- Y₂Cu₃Ga [#8]: PBEsol longitudinal speed of sound in a polycrystal 4.343 km/s, transverse speed of sound in a polycrystal 2.028 km/s, elastic Debye temperature 260.9 K
- BaSrGe [#216]: LDA longitudinal speed of sound in a polycrystal 3.132 km/s, transverse speed of sound in a polycrystal 1.671 km/s, elastic Debye temperature 166.2 K
- ZnCd₂ [#225]: HSE06 longitudinal speed of sound in a polycrystal 3.020 km/s, transverse speed of sound in a polycrystal 1.400 km/s, elastic Debye temperature 167.1 K
- TaMnIr2 [I-4m2]: PBEsol (remark: not the ground state) longitudinal speed of sound in a polycrystal 4.957 km/s, transverse speed of sound in a polycrystal 2.690 km/s, elastic Debye temperature 368.7 K
- Zr₂Rh₆B [#225]: PET-MAD-S 1.6 (machine-learned potential) longitudinal speed of sound in a polycrystal 5.674 km/s, transverse speed of sound in a polycrystal 3.004 km/s, elastic Debye temperature 411.7 K
- HfTaNi₄Si₄ [#65]: HSEsol longitudinal speed of sound in a polycrystal 5.997 km/s, transverse speed of sound in a polycrystal 3.091 km/s, elastic Debye temperature 441.8 K
- MoAl [#227]: PET-OMAD-S (machine-learned potential) longitudinal speed of sound in a polycrystal 6.094 km/s, transverse speed of sound in a polycrystal 2.713 km/s, elastic Debye temperature 371.4 K
- Mg3Y6AlIn2 [Immm]: PBEsol longitudinal speed of sound in a polycrystal 4.626 km/s, transverse speed of sound in a polycrystal 2.648 km/s, elastic Debye temperature 299.1 K
- Mg₇BeSe₈ [#156]: PBEsol longitudinal speed of sound in a polycrystal 4.638 km/s, transverse speed of sound in a polycrystal 2.223 km/s, elastic Debye temperature 255.1 K
- AlInGa₄P₂As₄ [#21]: PET-OMat-S+D3(BJ) (machine-learned potential) longitudinal speed of sound in a polycrystal 5.000 km/s, transverse speed of sound in a polycrystal 2.813 km/s, elastic Debye temperature 328.6 K
- Cu2Ga2Se2TeS [C2]: PBEsol longitudinal speed of sound in a polycrystal 4.480 km/s, transverse speed of sound in a polycrystal 2.369 km/s, elastic Debye temperature 282.1 K
- LiTaRuGe [#216]: PET-OMat-S (machine-learned potential) longitudinal speed of sound in a polycrystal 5.202 km/s, transverse speed of sound in a polycrystal 2.833 km/s, elastic Debye temperature 387.5 K
- Ir₄Pd₂InGa₅ [#139]: PBEsol longitudinal speed of sound in a polycrystal 4.499 km/s, transverse speed of sound in a polycrystal 2.065 km/s, elastic Debye temperature 284.2 K
- Sr5MgSe5S [Cm]: PBEsol longitudinal speed of sound in a polycrystal 4.435 km/s, transverse speed of sound in a polycrystal 2.577 km/s, elastic Debye temperature 281.4 K
- SrLaCuIn [#216]: PET-MAD-S 1.6 (machine-learned potential) longitudinal speed of sound in a polycrystal 3.246 km/s, transverse speed of sound in a polycrystal 1.669 km/s, elastic Debye temperature 182.2 K
- SrCaAl₄O₈ [#216]: rigid-ion Morse (force field) longitudinal speed of sound in a polycrystal 7.193 km/s, transverse speed of sound in a polycrystal 2.140 km/s, elastic Debye temperature 323.3 K
- Zr₄AgCu [#65]: PBEsol longitudinal speed of sound in a polycrystal 4.793 km/s, transverse speed of sound in a polycrystal 2.388 km/s, elastic Debye temperature 295.3 K
- cubic strontium difluoride: r2SCAN longitudinal speed of sound in a polycrystal 5.353 km/s, transverse speed of sound in a polycrystal 2.883 km/s, elastic Debye temperature 378.5 K; vs lab value: longitudinal speed of sound = 5.208 km/s (300 K, Hill average of single-crystal elastic constants), transverse speed of sound = 2.844 km/s (fluorite, 300 K, Hill average of single-crystal constants, ultrasonic pulse), Debye temperature = 378 K (cubic, single crystal)
- BaSr₂Mg [#225]: HSE06 longitudinal speed of sound in a polycrystal 2.825 km/s, transverse speed of sound in a polycrystal 1.677 km/s, elastic Debye temperature 154.2 K
- Pd₃AlGa₂O₆ [#12]: PBEsol longitudinal speed of sound in a polycrystal 6.425 km/s, transverse speed of sound in a polycrystal 3.372 km/s, elastic Debye temperature 506.3 K
- Sr₈RuRh₃ [#221]: MACE-MPA-0 (machine-learned potential) longitudinal speed of sound in a polycrystal 2.956 km/s, transverse speed of sound in a polycrystal 1.502 km/s, elastic Debye temperature 155.2 K
- Sr₂PdPtH₈ [#12]: PBEsol longitudinal speed of sound in a polycrystal 3.441 km/s, transverse speed of sound in a polycrystal 1.833 km/s, elastic Debye temperature 267.6 K
- Hf₂RuCu [#225]: PET-OMat-S (machine-learned potential) longitudinal speed of sound in a polycrystal 4.087 km/s, transverse speed of sound in a polycrystal 1.799 km/s, elastic Debye temperature 234.7 K
- LiTiPtAl [#216]: MACE-MPA-0 (machine-learned potential) longitudinal speed of sound in a polycrystal 5.702 km/s, transverse speed of sound in a polycrystal 3.218 km/s, elastic Debye temperature 437.5 K
- iron monosilicide (FeSi) [#221]: PET-OMAD-S (machine-learned potential) longitudinal speed of sound in a polycrystal 7.719 km/s, transverse speed of sound in a polycrystal 4.281 km/s, elastic Debye temperature 654.6 K; vs lab value: FeSi (P213): Debye temperature = 520 K
- SrLaAgCu [#216]: PET-OMat-S (machine-learned potential) longitudinal speed of sound in a polycrystal 3.327 km/s, transverse speed of sound in a polycrystal 1.776 km/s, elastic Debye temperature 196.8 K
- SrYAl₃Ga [#160]: HSE06 longitudinal speed of sound in a polycrystal 5.444 km/s, transverse speed of sound in a polycrystal 3.283 km/s, elastic Debye temperature 388.5 K
- Zr3MoSi2 [Fmm2]: PBEsol longitudinal speed of sound in a polycrystal 6.587 km/s, transverse speed of sound in a polycrystal 3.895 km/s, elastic Debye temperature 495.6 K
- In2GaAl2N5 [Imm2]: PBEsol longitudinal speed of sound in a polycrystal 7.043 km/s, transverse speed of sound in a polycrystal 3.819 km/s, elastic Debye temperature 546.9 K
- Nb6Pt3Cu2Ni [C2/m]: PBEsol longitudinal speed of sound in a polycrystal 5.257 km/s, transverse speed of sound in a polycrystal 2.659 km/s, elastic Debye temperature 359.0 K
- Nb₂TiMo₃ [#35]: PBEsol longitudinal speed of sound in a polycrystal 5.842 km/s, transverse speed of sound in a polycrystal 2.871 km/s, elastic Debye temperature 380.1 K
- La2Pt4Zn3Ag [C222]: PBEsol longitudinal speed of sound in a polycrystal 3.555 km/s, transverse speed of sound in a polycrystal 1.414 km/s, elastic Debye temperature 178.0 K